DFT results

r²SCAN predicts that SrIrPdSi2 (I-4m2) has an ε_2^inter(3 eV) of 8.8 and an ε_2^inter(5 eV) of 5.3.